Lu2CrSbO7 [P4122]; r2SCAN+U; atomic volume 11.7 Å³/atom